First-principles data

Q: What does r²SCAN give for AgAuMnZn (F4̄3m)?
A: The states at the Fermi level is 0.35 per eV per atom.

Q: What does r²SCAN give for AsSb₅Sc₆ (C2/m)?
A: The interband ε2 (0.5 eV) is 4.4, the interband ε2 (0.75 eV) is 3.6, the interband ε2 (1 eV) is 14, the interband ε2 (1.25 eV) is 17, the interband ε2 (1.5 eV) is 17 and the interband ε2 (2 eV) is 15.